DFT results

Calculations on monoclinic tungsten(IV) oxide with r2SCAN+rVV10 yield a density of 10.84 g/cc, an E_coh of 6.84 eV atom⁻¹ and a total density of states (TDOS) at EF of 0.129 per eV per atom. As measured, it has a density of 10.82 g/cm³ (MoO2 type, monoclinic, X-ray) and a cohesive energy of 6.6854 eV per atom (monoclinic, 0 K).

Calculations on MnAu2Sn3 intermetallic [P3m1, No. 156] with r²SCAN yield a density of 9.11 g/cc, an energy relative to competing phases of 27 meV/atom, an E_coh of 3.46 eV atom⁻¹ and a total density of states (TDOS) at EF of 0.30 per eV per atom.

With r²SCAN, we obtain for HfGe2N4 [Pnma, No. 62] a density of 7.33 g/cc, an energy relative to competing phases of 54 meV/atom and an E_coh of 5.43 eV atom⁻¹.

Calculations on LiTiFeGa intermetallic [F-43m, No. 216] with r²SCAN yield a density of 5.49 g/cc, an energy relative to competing phases of 155 meV/atom, an E_coh of 3.63 eV atom⁻¹ and a total density of states (TDOS) at EF of 0.53 per eV per atom.

With r2SCAN+rVV10, we obtain for silicon monoselenide [P-4m2, No. 115] a density of 3.78 g/cc, an energy relative to competing phases of 68 meV/atom, an E_coh of 4.07 eV atom⁻¹ and a total density of states (TDOS) at EF of 0.01 per eV per atom.

With r2SCAN+rVV10, we obtain for copper tungsten selenide [I-42m, No. 121] a density of 6.33 g/cc and an E_coh of 4.29 eV atom⁻¹.

Calculations on nickel monocarbide [R-3m, No. 166] with r2SCAN+rVV10 yield a density of 6.60 g/cc, an energy relative to competing phases of 161 meV/atom, an E_coh of 6.15 eV atom⁻¹ and a total density of states (TDOS) at EF of 0.65 per eV per atom.

Calculations on copper chromium disulfide [R3m, No. 160] with r²SCAN yield a density of 4.57 g/cc, an energy relative to competing phases of 10 meV/atom and an E_coh of 4.09 eV atom⁻¹.

With PBEsol, we obtain for cesium rubidium telluride (CsRbTe) [P-62m, No. 189] a density of 4.07 g/cc.

Calculations on InZr2SiN5 [P2/c, No. 13] with r²SCAN yield a density of 5.90 g/cc, an energy relative to competing phases of 31 meV/atom and an E_coh of 5.97 eV atom⁻¹.

Calculations on Ca2OSe [Cmcm, No. 63] with r²SCAN yield a density of 3.46 g/cc, an energy relative to competing phases of 76 meV/atom and an E_coh of 5.08 eV atom⁻¹.

With r²SCAN, we obtain for Cr5C2Se [Cmmm, No. 65] a density of 5.75 g/cc, an energy relative to competing phases of 145 meV/atom, an E_coh of 4.44 eV atom⁻¹ and a total density of states (TDOS) at EF of 0.33 per eV per atom.

With r2SCAN+rVV10, we obtain for SnSF2 [P1, No. 1] a density of 3.82 g/cc, an energy relative to competing phases of 73 meV/atom and an E_coh of 3.90 eV atom⁻¹.

With r2SCANh, we obtain for KSrTiRuO6 [F-43m] a density of 5.25 g/cc.

Calculations on AlTaWO7 [P63mc] with r2SCAN+rVV10 yield a density of 6.76 g/cc, an energy relative to competing phases of 139 meV/atom and an E_coh of 6.79 eV atom⁻¹.

Calculations on La5Al12 intermetallic [Immm, No. 71] with r²SCAN yield a density of 4.11 g/cc, an E_coh of 4.19 eV atom⁻¹ and a total density of states (TDOS) at EF of 0.451 per eV per atom.

Calculations on zincblende copper monochloride [F-43m, No. 216] with SCAN yield a density of 4.31 g/cc. As measured, CuCl (F-43m) has a density of 4.138 g/cm³ (nantokite, calculated from X-ray cell).

Calculations on Ta3Ir3Bi2 intermetallic [Amm2, No. 38] with r2SCAN+rVV10 yield a density of 15.50 g/cc, an energy relative to competing phases of 200 meV/atom, an E_coh of 6.90 eV atom⁻¹ and a total density of states (TDOS) at EF of 0.78 per eV per atom.

With r²SCAN, we obtain for Y4V5Ni3 [R-3m] a density of 5.97 g/cc, an E_coh of 4.46 eV atom⁻¹ and a total density of states (TDOS) at EF of 0.912 per eV per atom.

Calculations on Ba4Mn2TiSnO11 [P4_2/mmc, No. 131] with r²SCAN yield a density of 6.38 g/cc, an energy relative to competing phases of 55 meV/atom and an E_coh of 5.55 eV atom⁻¹.

With r2SCAN+rVV10, we obtain for MnCoAsF [P4/nmm, No. 129] a density of 6.36 g/cc, an energy relative to competing phases of 90 meV/atom, an E_coh of 4.29 eV atom⁻¹ and a total density of states (TDOS) at EF of 0.27 per eV per atom.

Calculations on Ba2OTe [P4/nmm, No. 129] with r²SCAN yield a density of 5.37 g/cc and an E_coh of 4.78 eV atom⁻¹.

With r²SCAN, we obtain for titanium vanadium gallium carbide (TiVGaC) [P-3m1, No. 164] a density of 5.92 g/cc, an energy relative to competing phases of 9 meV/atom, an E_coh of 5.66 eV atom⁻¹ and a total density of states (TDOS) at EF of 0.34 per eV per atom.

With r2SCAN+rVV10, we obtain for Er(OH)Se [Pnma, No. 62] a density of 7.58 g/cc and an energy relative to competing phases of 0 meV/atom.